Within LC-ωPBE-D3(BJ)/SMD//B3LYP-D4 with no outer waters, the equilibrium [SnF2(H2O)](aq) + F⁻(aq) ⇌ [SnF3]⁻(aq) + H2O (remark: the same calculation in ωB97M-V/SMD missed its lab check; the method's mean absolute error on like measurements is 8.8 log units) is found to have a log stability constant (log₁₀ K) at 25 °C of 16.5.

the stepwise complex formation [PdCl3(H2O)]⁻ + Cl⁻ ⇌ [PdCl4]²⁻ + H2O in water was studied in r2SCAN-D4/SMD//B3LYP-D4 with 12 explicit outer waters (remark: the same calculation in ωB97M-V/SMD missed its lab check; the method's mean absolute error on like measurements is 1.9 log units), where its log stability constant (log₁₀ K) at 25 °C equals -2.9.

the aqueous equilibrium [Zn(H2O)6]²⁺ + C2H2N3⁻ ⇌ [Zn(C2H2N3)(H2O)5]⁺ + H2O (ligand, in any protonation state: 1,2,4-triazole) was studied in LC-ωPBE-D3(BJ)/SMD//B3LYP-D4 with no outer waters (remark: the same calculation in ωB97M-V/SMD missed its lab check; the method's mean absolute error on like measurements is 8.8 log units), where its log stability constant (log₁₀ K) at 25 °C equals 9.8.

Within PBE0-D3(BJ)/SMD//B3LYP-D4 with 12 explicit outer waters, the aqueous equilibrium [Ru(SO4)(H2O)5]⁺ + SO4²⁻ ⇌ [Ru(SO4)2(H2O)4]⁻ + H2O (ligand, in any protonation state: sulfate) (remark: the same calculation in ωB97M-V/SMD missed its lab check; the method's mean absolute error on like measurements is 2.2 log units; a structure keeps a stray imaginary mode) is found to have a log stability constant (log₁₀ K) at 25 °C of 4.4.